DFT results

AM05 run on Zr3Ta2C5 in C2/m finished: DOS near E_F (about ±0.2 eV) = 0.247 states/eV per atom
GGA-PBEsol run on rhombohedral TlLaSeTe in R3m finished: hole conductivity effective mass (directional harmonic mean) = 0.284 mₑ, polycrystalline shear modulus in the Voigt-Reuss-Hill approximation = 18.53 GPa, Hill-averaged Young's modulus = 47.25 GPa, c11 = 61.37 GPa, c12 = 19.78 GPa
HSE06 run on hexagonal YCaS2(11-20) surface in P63/mmc, slab thickness = 9.7 Å (remark: doubtful: it includes the strain energy of another functional's geometry) finished: surface energy = 0.99 J m-2
HSE06 run on Sc2RuBi in P4/mmm, (110) surface, 6.9 Å film finished: WF = 3.75 eV
GGA-PBEsol run on rhombohedral HgCd3S2Se2(11-20) surface in R3m, slab thickness = 6.3 Å finished: ionization potential = 5.66 eV
r²SCAN run on hexagonal Pd2YSb in P63/mmc finished: a-axis lattice constant = 4.530 angstrom, lattice constant c = 9.097 angstrom, crystal density = 8.702 g/cm3, average nearest-neighbour interatomic distance = 2.803 angstrom, shortest interatomic distance = 2.738 angstrom
r2SCAN+D3(BJ) run on rhombohedral Te4O9 in R-3, Bi(Te) (6-fold site), 1 in every 8 substituted finished: calculated largest eigenvalue gap in the neighborhood of the Fermi level = 1.532 eV, calculated energy of the lowest unoccupied state relative to the highest occupied state = 0.000 eV
HSE06 run on ZrPo in P63/mmc, (10-10) surface, 13.0 Å film (remark: doubtful: it includes the strain energy of another functional's geometry) finished: surface energy = 0.35 J m-2
r²SCAN run on CuAuYSi2, thin (100)-oriented layer, thickness of about 10 Å, with substitution of the outermost Au by Ag finished: DOS near E_F (about ±0.2 eV) = 0.339 states/eV per atom
HSE06 run on tetragonal NiPt3Fe4(110) surface in P4/mmm, slab thickness = 3.8 Å (remark: doubtful: the cells may be in different spin or electronic states, so their differences needn't come from the stated change) finished: DOS near E_F (about ±0.2 eV) = 0.305 states/eV per atom, near-E_F spin polarization = -8.51 %, largest on-site spin moment = 3.571 μB
mBEEF run on monoclinic YCa2SrSe4 in P2/m, Sr(Ca) (q = 0) (site 2 of 2), supercell size: 32 atoms finished: DOS near E_F (about ±0.4 eV) = 0.273 states/eV per atom
r²SCAN run on hexagonal Al3Ga2Ba3 in P63/mmc, Li(Ga), 1 in every 8 substituted finished: substitutional energy = 1.41 eV
HSE06 run on Sr2Rh3AgSb4 in P-4m2 finished: E_form = -0.76 eV/atom
HSE06 run on orthorhombic AlGa2InP4 in Pmm2, Ga(Al) (q = 0), supercell size: 32 atoms finished: calculated largest eigenvalue gap in the neighborhood of the Fermi level = 2.243 eV, calculated energy of the lowest unoccupied state relative to the highest occupied state = 2.243 eV
HSE06 run on rhombohedral AgPtRu2(11-20) surface in R3m, slab thickness = 6.8 Å finished: DOS near E_F (about ±0.2 eV) = 0.659 states/eV per atom
GGA-PBEsol run on orthorhombic AgMo3(010) surface in Cmmm, slab thickness = 6.5 Å finished: surface energy = 2.40 J m-2